Calculated properties

Na2(NO2)(NO3) [C2, #5]
functional: r2SCAN
net moment: 0.00 μB per atom

Nb2Pb2C [P-3m1]
functional: r2SCAN
net moment: 0.00 μB per atom